Calculated properties

crystal & space group & case & functional & remark & result \\
\hline
α-cristobalite SiO2(101) with 4.9 single silanols per nm² & - & band of the symmetric N-C stretch of CH3 bonded to N (mixed with the rock of CH3 bonded to N; one mode per cell) at the reacting site after the step O-H* + SiMe2(NMe2)2 → O-SiMe2(NMe2)* + HNMe2, 1.6 nm² cell & PBEsol & such values missed their lab check in r2SCAN+rVV10; the product may have lower forms & harmonic wavenumber 935 cm-1 \\
clean silicon (100) surface with p(2×2) dimer buckling & - & band of the skeletal bend at N bonded to two C and Si (mixed with the motion of the slab's own bonds; the higher in wavenumber of 2 such; one mode per cell) at the reacting site after the step Hf(NEtMe)4 → Hf(NEtMe)3* + NEtMe*, A$_{cell}$ = 1.2 nm² & PBEsol & the product may have lower forms; less sure, as it couples to atoms that were held & harmonic wavenumber 422 cm-1 \\
wurtzite gallium nitride & - & hydrogen-nitrogen pair (H$_{\mathrm{i}}$–N$_{\mathrm{i}}$), charge +1, C1 symmetry, local vibrational mode: the 2nd highest of 7, a bend or wag of H across its bond to N & RPBE at r2SCAN's lattice & - & harmonic wavenumber 1485 cm-1 \\
zinc-blende indium phosphide & - & phosphorus antisite on the indium site, charge +2, Td symmetry, local vibrational mode: the highest of 2 found about its light atoms, 3-fold degenerate & HSE06 at r2SCAN's lattice & further local modes may be missing & harmonic wavenumber (64-site cell, one k-point) 402 cm-1 \\
beta-silicon nitride & - & carbon-oxygen pair (C$_{\mathrm{N}}$–O$_{\mathrm{i}}$), charge +1, Cs symmetry, local vibrational mode: the highest of 2, mainly a stretch of O-C & r2SCAN & - & harmonic wavenumber 1700 cm-1; harmonic wavenumber (¹³C in place of ¹²C at the defect's C) 1667 cm-1; harmonic wavenumber (¹⁸O in place of ¹⁶O at the defect's O) 1654 cm-1 \\
hydrogen-terminated germanium (100)-(2×1) with one hydrogen atom at each end of every dimer & - & band of the C-H stretch of CH2 bonded to C and N (the higher in wavenumber of 2 such; one mode per cell) at the reacting site after the step Ge-H* + Hf(NEtMe)4 → Ge-Hf(NEtMe)3* + HNEtMe, A$_{cell}$ = 1.3 nm² & rev-vdW-DF2 & the product may have lower forms & harmonic wavenumber 2961 cm-1 \\
monoclinic hafnium oxide & - & nitrogen-scandium pair (N$_{\mathrm{O}}$–Sc$_{\mathrm{Hf}}$), charge +1, at a 3-fold site of O, C1 symmetry, local vibrational mode: the only one, mainly a stretch of O-N & r2SCAN & its lab check passed, but had no case like this & harmonic wavenumber 964 cm-1; harmonic wavenumber (¹⁵N in place of ¹⁴N at the defect's N) 946 cm-1; harmonic wavenumber (¹⁸O in place of ¹⁶O at an O 1.40 Å from the defect's N) 941 cm-1 \\
Ru(0001), with a quarter layer of O in hcp hollows (2×2) & - & band of the symmetric Ru-O stretch of O bonded to three Ru (mixed with the motion of the slab's own bonds; 4 modes per cell), A$_{cell}$ = 1.0 nm² & r2SCAN+rVV10 & such values missed their lab check in r2SCAN+rVV10 & harmonic wavenumber (intensity-weighted mean) 539 cm-1 \\
4H-silicon carbide & - & titanium-hydrogen pair (Ti$_{\mathrm{Si}}$–H$_{\mathrm{i}}$), 4H polytype, charge -1, Cs symmetry, local vibrational mode: the 2nd highest of 3 & RPBE at r2SCAN's lattice & - & harmonic wavenumber 1290 cm-1 \\
H/Si$_{0.5}$Ge$_{0.5}$(100)-(2×1) with two H per dimer (one on each atom) & - & band of the bend of GeH bonded to Ge and two Si (2 modes per cell) at the reacting site after the step Si-H* + HfCl4 → Si-HfCl3* + HCl, A$_{cell}$ = 1.2 nm² & rev-vdW-DF2 & one random arrangement of the alloy; the product may have lower forms & harmonic wavenumber (intensity-weighted mean) 534 cm-1 \\
ordered Hf$_{0.5}$Zr$_{0.5}$O$_2$ & Pc & oxygen self-interstitial, polar orthorhombic phase, Hf and Zr in alternate (001) planes, charge 0, at a 3-fold site of O, C1 symmetry, local vibrational mode: the only one, mainly a stretch of O-O & r2SCAN & its lab check passed, but had no case like this; the structure may be metastable in r2SCAN & harmonic wavenumber 950 cm-1; harmonic wavenumber (¹⁸O in place of ¹⁶O at the defect's O) 921 cm-1; harmonic wavenumber (¹⁸O in place of ¹⁶O at an O 1.45 Å from the defect's O) 927 cm-1 \\
c-indium oxide & - & fluorine-nitrogen pair (F$_{\mathrm{O}}$–N$_{\mathrm{O}}$), charge 0, C1 symmetry, local vibrational mode: the only one & HSE06 at r2SCAN's lattice & its lab check passed, but had no case like this & harmonic wavenumber 678 cm-1 \\